Simulation summary

formula  space group  case  functional  remark  result  experimental value
CsRbSn2O3  R-3m, #166  -  BEEF-vdW  -  calculated band gap 1.39 eV  -
Ca6HfS8  Fm-3m  -  MACE-MPA-0 (machine-learned potential)  -  formation energy -2.06 eV/atom  -
Ca3Al3Sn2SbO14  P321  -  r²SCAN  -  mean electron effective mass 0.43 m_e  -
K2PdF3I  Amm2, #38  -  HSE06  -  formation energy -2.01 eV/atom  -
Ti3Co4Ag  R-3m, #166  lattice parameters set to Ti3Co4Cu values  PBEsol  -  calculated band gap 0.00 eV  -
La3FeSn  P4mm  -  vdW-DF3-opt1  -  calculated band gap 0.00 eV  -
Cr2TiNbN4  Cm, #8  -  mBEEF  -  net magnetic moment 0.00 μB/atom  -
C14H10N4O4  P-1, #2  at a pressure of 1 GPa  r2SCAN+rVV10  -  mean electron effective mass 3.02 m_e  -
BeMg3Te4  P-4m2, #115  -  HSE06  -  calculated smallest direct gap 3.167 eV  -
Sn2TiTe2Se4  C2/m, #12  (001)-plane biaxial strain: -3%, cell clamped out of plane  SG4  -  density of states within about 0.2 eV of the Fermi level 0.553 states/eV per atom  -
icosahedral boron arsenide (B6As)  -  applied [0001]–[11-20] shear of +2.25%  PBEsol  -  lowest optical phonon at the zone centre (negative if imaginary) 222.8 cm⁻¹; mean electronic relative permittivity 7.760; long-wavelength refractive index (mean over directions) 2.786  -
VWHf2C4  R-3m, #166  -  r²SCAN  -  density 12.12 g/cm³; mean distance to the nearest neighbour 2.194 Å; lattice constant a 3.137 Å; lattice constant c 30.84 Å; mean distance from the Hf site to its 6 nearest neighbours 2.270 Å  -
NbCo2  P63/mmc, #194  uniaxial strain ∥ [0001]: -0.5%  r²SCAN  -  net magnetic moment 0.90 μB/atom  -
Ta3Nb3W4Mo4  Cmmm  -  r²SCAN  -  density of states within about 0.4 eV of the Fermi level 0.610 states/eV per atom  -
Rh5Au  P4/mmm, #123  -  PBEsol  -  density of states within about 0.2 eV of the Fermi level 1.356 states/eV per atom  -
CoPt7  Fm-3m  +2% biaxial strain in the (001) plane, other dimensions held  PBEsol  doubtful  net magnetic moment 0.49 μB/atom  -
Yb2PdPtSb2  P-4m2  -  AM05  -  density of states within about 0.2 eV of the Fermi level 0.731 states/eV per atom  -
LaPtGa5  P4/mmm, #123  -  LAK  doubtful  density of states within about 0.2 eV of the Fermi level 0.375 states/eV per atom  -
L10 TiAl  -  -  GW (G0W0 from PBEsol)  -  calculated band gap 0.00 eV  TiAl (phase not stated): band gap 0 eV (metallic, no gap)
WSnTe4  Cm, #8  -  HSE12+SOC  -  density of states within about 0.2 eV of the Fermi level 0.343 states/eV per atom  -
Al3As2Sb  P31m, #157  lattice parameters set to Ga3As2Sb values  HSE06  -  calculated band gap 1.59 eV  -
Ga3PAsSb  P3m1, #156  +2% [0001] uniaxial strain, lateral dimensions fixed  r²SCAN  -  calculated band gap 0.00 eV  -
ordered Ba0.25Ca0.75Se  Imma, #74  -  PBEsol  -  formation energy -1.97 eV/atom  -
LiCd2GaS4  I-4, #82  biaxial ε∥ = +4.5%, (001) plane  GLLB-SC  -  hole mass (harmonic mean over directions) 0.621 m_e  -
Al2NP  R3m  at 4 GPa  SCAN  -  calculated band gap 0.00 eV  -
W2GeSn3  Cm  -  PBEsol  -  volume 18.2 Å³/atom  -
CaPd2SiP  I4mm, #107  +1% [100] uniaxial strain, lateral dimensions fixed  r²SCAN  -  density of states within about 0.2 eV of the Fermi level 0.415 states/eV per atom; energy relative to the unstrained cell 0.930 meV/atom; uniaxial stress, positive in tension 1.838 GPa  -
HfZr2TiTe8  P2/m, #10  at a pressure of 2 GPa  r2SCAN+D3(BJ)  -  volume 28.0 Å³/atom  -
ScZrCoSi2  C2/m, #12  -  r²SCAN  -  formation energy -0.88 eV/atom  -
PrCuO3  R-3c, #167  applied [11-20]–[0001] shear of +1.12%  PBEsol+DMFT  4f levels left out  calculated band gap 0.00 eV  -
Y5Se7  C2/m, #12  -  r²SCAN  -  mean distance from the Se site to its first shell of neighbours 2.905 Å  -
In3GaAsSb3  R3m, #160  biaxial ε∥ = +1.6%, (10-10) plane  PBEsol  -  energy relative to the unstrained cell 4.015 meV/atom; mean in-plane stress, positive in tension 1.316 GPa  -